Computed values

## Ta2VMn3 (P63/mmc)
r²SCAN results
remark: doubtful
calculated energy gap: 0.00 eV